Simulation summary

We ran r²SCAN on MgIn3 [I4/mmm] and found that its calculated band gap is 0.00 eV.

We ran HSE06 on Rb2HgTcCl6 [C2/m] and found that its calculated band gap is 2.40 eV.

We ran r²SCAN on MgTeO3 [Pnma] and found that its calculated band gap is 3.91 eV.

When RbPbYCl6 [P-31c] is calculated with r²SCAN+rVV10, the calculated band gap is 4.98 eV.

We ran r²SCAN+rVV10 on CaSb3 [P-1] and found that its calculated band gap is 0.00 eV.

We ran r²SCAN+U+rVV10 on CsCuCoBr5 [P-1] and found that its calculated band gap is 0.17 eV.

We ran r²SCAN on CaScPt [Pnma] and found that its calculated band gap is 0.00 eV.

When KBeScSe3 [Cmcm] is calculated with r²SCAN, the calculated band gap is 1.93 eV.

When KNaPaCl6 [P-31c] is calculated with r²SCAN+rVV10, the calculated band gap is 1.37 eV.

When K3Np2PuTe6 [C2/m] is calculated with r²SCAN+rVV10, the calculated band gap is 0.61 eV.

When Rb2Mg3SiAs4 [C222] is calculated with HSE06, the calculated band gap is 1.69 eV.

We ran HSE06 on NaPbMnCl6 [C2] and found that its calculated band gap is 1.34 eV.

We ran HSE06 on Ba3Te2Se [Immm] and found that its calculated band gap is 2.35 eV.

We ran HSE06 on K3Tl(SeO3)2 [P-3] and found that its calculated band gap is 4.37 eV.

When Cu3Au-type LiAu3 is calculated with r²SCAN, the calculated band gap is 0.00 eV.

We ran HSE06 on La3Al5S12 [Ia-3d] and found that its calculated band gap is 2.95 eV.

When MgTiMo(PO4)3 [R3c] is calculated with HSE06, the calculated band gap is 1.40 eV.

When Ba6AsSe2I3 [C2/m] is calculated with HSE06, the calculated band gap is 0.00 eV.

When LiLa2HO3 [Immm] is calculated with HSE06, the calculated band gap is 3.13 eV.

We ran HSE06 on SrCe2PN5 [I4/mcm] and found that its calculated band gap is 1.48 eV.

When RbGaH3 [Imm2] is calculated with HSE06, the calculated band gap is 4.04 eV.

We ran HSE06 on Au6In2Si [R-3m] and found that its calculated band gap is 0.00 eV.

We ran HSE06 on C34H30N4O2 [P-1] and found that its calculated band gap is 4.42 eV.

When Sb4O2S3 [P-1] is calculated with HSE06, the calculated band gap is 1.20 eV.